Simulation summary

r2SCAN-D4//ωB97X-D3(BJ) gives the gas-phase dissociative electron attachment e⁻ + Ir(allyl) → Ir⁻ + allyl (remark: not checked against measurements; includes a large, rough spin-orbit shift) a thermochemical threshold at 0 K of 1.48 eV. r2SCAN-D4//ωB97X-D3(BJ) gives the gas-phase dissociative electron attachment e⁻ + Hf(NH2)2(NMe2)2 → Hf(NH2)2(NMe2)⁻ + NMe2 (remark: not checked against measurements) a thermochemical threshold at 0 K of 3.69 eV.